Computed values

HfTi₃Se₈ (space group P-3m1, no. 164) | LAK (remark: doubtful: it includes the strain energy of another functional's geometry) | energy of mixing from HfSe2 and TiSe2 in the P-3m1 structure: 10.38 meV/atom